DFT results

Al5Co2 [P63/mmc, no. 194], Pb-on-Al substitution (Pb_Al) (next to 6 Al and 6 Co), 1 out of 20 by r²SCAN → density of states within about 0.4 eV of the Fermi level 0.290 states/eV per atom
Ru4CoNi2 [Fmm2] by r²SCAN (remark: doubtful) → magnetic moment 0.5 μB/atom